crystal  space group  case  theory  remark  result
Ag3Cu2Al2  R3m  Fe substituting for Cu (next to 6 Ag and 6 Cu), 1 in 8  DFT-PBEsol  -  N(E) within ~0.4 eV of EF 0.394 states/eV per atom; spin polarization ratio near the Fermi energy -25.62 %; M_tot per cell 2.839 Bohr magnetons; max. atomic spin moment ms 2.955 Bohr magnetons
Hf2TaNb3W2Si4  Pm  -  DFT-r2SCAN  -  N(E) within ~0.4 eV of EF 0.600 states/eV per atom; shear modulus (VRH average) 112.0 GPa; E_Hill 284.8 GPa; HfTa₂WSi₂–HfNb₂WSi₂ mixing energy (Fmm2 endmembers as reference) -0.438 meV/atom; Poisson's ratio (Voigt–Reuss–Hill average) 0.271; polycrystalline P-wave velocity 5.681 km s⁻¹
tetragonal HfPt₉Zn₂  P4/mmm  neutral vacant platinum site (site 4 of 4), 24 atoms per supercell  DFT-HSE06  -  N(E) within ~0.4 eV of EF 0.528 states/eV per atom
triclinic C₃MoTi₂W  P1  scandium substituting for titanium (site 2 of 2), 1 out of 8  DFT-HSE06  -  N(E) within ~0.4 eV of EF 0.303 states/eV per atom
trigonal In₃Pd₂  P3̄m1  yttrium substituting for palladium, 8.33% Y substitution  r2SCAN+rVV10  -  N(E) within ~0.4 eV of EF 0.304 states/eV per atom
1T-Se₂Ti  -  carbon substituting for selenium, 1 out of 18  rev-vdW-DF2  -  N(E) within ~0.4 eV of EF 0.290 states/eV per atom
hexagonal AmCO₅Rb  P6₃/mmc  zirconium substituting for americium, 16.7% Zr substitution  PBEsol+U  doubtful  N(E) within ~0.4 eV of EF 0.070 states/eV per atom; spin polarization ratio near the Fermi energy 95.79 %
tetragonal Cu₃TaZn₂  P4/mmm  neutral hydrogen in an interstitial position, 24 atoms per supercell  r2SCAN+SOC  -  N(E) within ~0.4 eV of EF 0.344 states/eV per atom
La6Cu3Zn10In2Ga9  P2  far pair  DFT-r2SCAN  doubtful: the average over energy may be far from the value at the Fermi level itself, and can even change the other way  N(E) within ~0.4 eV of EF 0.370 states/eV per atom
triclinic N₃Sc₂Ti₂  P1̄  sulfur substituting for nitrogen (next to 3 Sc and 3 Ti), 1 out of 15  DFT-PBEsol  -  N(E) within ~0.4 eV of EF 0.402 states/eV per atom
monoclinic AsNb₄P₇Ta₄  Cm  hafnium substituting for tantalum (site 2 of 4), 1 out of 8  WC  -  N(E) within ~0.4 eV of EF 0.350 states/eV per atom
Rh2CuAl8  C2/m  Si substituting for Al (13-fold site), 1 in 24  DFT (LDA)  -  N(E) within ~0.4 eV of EF 0.276 states/eV per atom
Ti2VCN2  I4/mmm  neutral C vacancy, 30-atom cell  DFT-HSE06  -  N(E) within ~0.4 eV of EF 0.317 states/eV per atom
cubic Co₇Cu  Fm3̄m  gold substituting for copper, 1 out of 4  DFT-PBEsol  -  N(E) within ~0.4 eV of EF 1.150 states/eV per atom; spin polarization ratio near the Fermi energy -66.83 %; M_tot per cell 45.36 Bohr magnetons; max. atomic spin moment ms 1.667 Bohr magnetons
hexagonal GaPd₂Sr  P6₃/mmc  neutral vacant strontium site, 32 atoms per supercell  DFT-PBEsol  -  N(E) within ~0.4 eV of EF 0.434 states/eV per atom
CaYPt4Sn2  P-6m2  Au substituting for Pt (next to 3 Ca, 4 Pt, 3 Sn and 1 Y), 1 in 16  AM05  -  N(E) within ~0.4 eV of EF 0.470 states/eV per atom